Computed values

* Sm3Ni3Sb4 (I-43d), (110) surface: DFT-r2SCAN (remark: on (110), nearest to Ni and Sm) energy of NH3's fragments side by side in r2SCAN -0.82 eV